compound; case; functional; remark; result
a-MoO₃ surface (4.1 OH nm⁻²) representing the native oxide of molybdenum; "reaction Ru(EtCp)(dmpd) → RuC14H20* (in which its Ru-C bond parts; Ru(EtCp)(dmpd) = (2,4-dimethylpentadienyl)(ethylcyclopentadienyl)ruthenium), supercell area of 1.46 nm²"; r²SCAN+rVV10; "this method missed its lab check on barriers; a spin crossing wasn't calculated; an approximate top, which may be no true saddle; its electronic state is in doubt; one patch of a glass that a learned potential made; the path was followed in a higher electronic state"; energy of the transition state with respect to the separated reactants -0.92 eV
clean Cu(111) surface; "reaction RuO4 → RuO3* + O* at a full inhibitor layer of butyl(dimethylamino)dimethylsilane (bound by SiMe2(nBu)(NMe2) → SiC8H20N* + ½ H2; 1.3 per nm²), less one molecule per cell,, supercell area of 1.48 nm²"; optB88-vdW//r²SCAN+rVV10; not checked against measurements; "energy of the transition state with respect to the separated reactants -2.18 eV; activation barrier relative to the adsorbed state 0.77 eV; ΔE‡ shift of the TS level by the inhibitor (inhibited − uninhibited, best site on each) -0.28 eV; reaction energy from the separated reactants to the adsorbed products -2.54 eV"
amorphous HfO₂ with 6.7×10¹⁴ OH/cm²; "reaction HfCl4 → HfCl3* + Cl* at a full inhibitor layer of isopropanol (bound by iPrOH + OH* → C3H7O* + H2O; 5.0 per nm²), supercell area of 1.19 nm²"; ωB97M-V//r²SCAN+rVV10; "not checked against measurements; from a constrained structure, not a true saddle; one patch of a glass that a learned potential made"; "energy of the transition state with respect to the separated reactants 0.41 eV; activation barrier relative to the adsorbed state 0.94 eV; ΔE‡ shift of the TS level by the inhibitor (inhibited − uninhibited, best site on each) 2.96 eV"
clean TiN(100); "reaction Mo(cht)(CO)3 → Mo(cht)(CO)2* + CO* (and then CO leaves to the gas; Mo(cht)(CO)3 = tricarbonyl(cycloheptatriene)molybdenum) at a full inhibitor layer of bis(dimethylamino)dimethylsilane (bound by SiMe2(NMe2)2 → SiC4H12N* + C2H6N*; 1.1 per nm²), less one molecule per cell,, supercell area of 1.78 nm²"; rev-vdW-DF2//r²SCAN+rVV10; "not checked against measurements; a spectator ligand has slipped on or left its metal"; "energy of the transition state with respect to the separated reactants -1.16 eV; activation barrier relative to the adsorbed state 0.44 eV; ΔE‡ shift of the TS level by the inhibitor (inhibited − uninhibited, best site on each) -0.57 eV"
amorphous SiO2 with 4.1 OH per nm²; "reaction Si(OH)(OtBu)3 → C12H27O4Si* + H* (by O-H scission, and then H2O leaves to the gas; Si(OH)(OtBu)3 = tris(tert-butoxy)(hydroxy)silane) at a full inhibitor layer of (dimethylamino)trimethylsilane (bound by SiMe3(NMe2) + H* → SiC3H9* + C2H7N; 2.8 per nm²), 1.45 nm² cell"; rev-vdW-DF2//r²SCAN+rVV10; "not checked against measurements; a higher saddle may lie on the way; an unconfirmed saddle; one patch of a glass that a learned potential made; the slab has a lower form"; "energy of the transition state with respect to the separated reactants 2.52 eV; activation barrier relative to the adsorbed state 3.20 eV; ΔE‡ shift of the TS level by the inhibitor (inhibited − uninhibited, best site on each) 2.70 eV"
clean Ru(0001) surface; "reaction CoCp2 → C10H9Co* + H* (by C-H scission; CoCp2 = bis(cyclopentadienyl)cobalt) at a full inhibitor layer of bis(dimethylamino)dimethylsilane (bound by SiMe2(NMe2)2 → SiC6H17N2* + ½ H2; 1.9 per nm²), less one molecule per cell,, supercell area of 1.57 nm²"; optB88-vdW//r²SCAN+rVV10; not checked against measurements; "energy of the transition state with respect to the separated reactants -0.93 eV; activation barrier relative to the adsorbed state 0.13 eV; ΔE‡ shift of the TS level by the inhibitor (inhibited − uninhibited, best site on each) 0.36 eV; reaction energy from the separated reactants to the adsorbed products -1.78 eV"
clean W(110) surface; "reaction W(CO)6 → W(CO)5* + CO* at a full inhibitor layer of aniline (bound by aniline → C6H6N* + ½ H2; 2.7 per nm²), less one molecule per cell,, supercell area of 1.48 nm²"; optB88-vdW//r²SCAN+rVV10; "not checked against measurements; from a constrained structure, not a true saddle; the top may be a constrained point on the way into the layer"; "energy of the transition state with respect to the separated reactants -0.58 eV; ΔE‡ shift of the TS level by the inhibitor (inhibited − uninhibited, best site on each) 3.66 eV"
amorphous Al₂O₃ with 7.2×10¹⁴ OH/cm²; "reaction O-H* + InMe3 → O-InMe2* + CH4 (InMe3 = trimethylindium) at a full inhibitor layer of (dimethylamino)trimethylsilane (bound by SiMe3(NMe2) + H* → SiC3H9* + C2H7N; 2.7 per nm²), supercell area of 1.11 nm²"; ωB97M-V//r²SCAN+rVV10; "not checked against measurements; from a constrained structure, not a true saddle; one patch of a glass that a learned potential made; the slab has a lower form"; "energy of the transition state with respect to the separated reactants 0.22 eV; activation barrier relative to the adsorbed state 0.93 eV; ΔE‡ shift of the TS level by the inhibitor (inhibited − uninhibited, best site on each) 0.99 eV"
clean Mo(110) surface; "reaction MoO2Br2 → MoO2Br* + Br* at a full inhibitor layer of butanethiol (bound by BuSH → C4H9S* + ½ H2; 5.9 per nm²), supercell area of 1.54 nm²"; optB88-vdW//r²SCAN+rVV10; "not checked against measurements; the inhibitors move aside, over an unknown barrier; the top may be a constrained point on the way into the layer"; energy of the transition state with respect to the separated reactants 1.28 eV